Computed values

[r²SCAN] CdIn4As4Se in #160, Ge-for-As substitution (GeAs) (site 1 of 4), 1 out of 16: lattice parameter along the a axis = 4.312 angstrom, c lattice constant = 53.34 angstrom, average distance from the impurity site to the 4 nearest atoms = 2.627 angstrom, ΔV/V (per-atom volumes) = 0.141 %
[r²SCAN] Li2MnTeO6 in #5, (100) face, film 9.5 angstroms in thickness: magnetic moment per atom = 0.30 Bohr magnetons per atom